r2SCAN meta-GGA gives substitutional La on the Y site in Mg3Y3RhCuZn (space group P3) (substitution level 1/9) a substitutional energy of 0.17 eV. PBEsol+SOC gives substitutional C on the N site in InGaAl2N4 (space group P-42c) (substitution level 1/16) (remark: doubtful) a net magnetic moment of the simulation cell (spin only) of 0.332 μB, a maximum atom-resolved spin moment of 0.081 μB and a largest orbital moment magnitude on any atom of 0.000 μB.